DFT results

1. Na3In3CrBr8 (space group C2/m): r2SCAN+U+rVV10 shifted to the HSE06 gap n(589 nm) at 11° from the a axis 1.94, RI at 589 nm (along b) 1.95, principal refractive index at 589 nm (axis inclined 21° to c) 2.03